DFT results

- Mg-doped polar orthorhombic ZrO2 (Pca2₁) with Mg on 3.12% of cation sites and charge-compensating vacancies on 1.56% of O sites, coherent with the (001) plane of the polar phase at -3% biaxial strain, in its own most stable orientation, one SQS supercell (Zr31MgO63): LDA (remark: not checked against measurements) shortest edge of the pseudocubic cell 4.864 Å, middle edge of the pseudocubic cell 5.047 Å, longest edge of the pseudocubic cell 5.269 Å
- Ce-doped antipolar orthorhombic ZrO2 (Pbca, 6.25% cation substitution, dopants filling neighboring cation planes one after another, planes normal to the polar-phase b axis), Zr30Ce2O64 supercell, zero stress: r2SCAN shortest edge of the pseudocubic cell 5.074 Å, middle edge of the pseudocubic cell 5.122 Å, longest edge of the pseudocubic cell 5.288 Å
- polar orthorhombic Hf0.5Zr0.5O2 (space group Pca2₁), coherent with the (111) plane of the polar phase at -1% biaxial strain, in its own most stable orientation, one SQS supercell (Hf16Zr16O64): PBEsol (remark: not checked against measurements) shortest edge of the pseudocubic cell 5.017 Å, middle edge of the pseudocubic cell 5.040 Å, longest edge of the pseudocubic cell 5.217 Å
- tetragonal (P42/nmc) Hf0.5Zr0.5O2 with Gd on 3.12% of the cation sites, Ga on 3.12% of the cation sites and compensating vacancies on 1.56% of the O sites, stress-free, one quasi-random Hf15Zr15GdGaO63 cell: HSE06 (remark: not checked against measurements; the tetragonal cell is distorted, and is tetragonal only on average) shortest edge of the pseudocubic cell 5.082 Å, middle edge of the pseudocubic cell 5.085 Å, longest edge of the pseudocubic cell 5.198 Å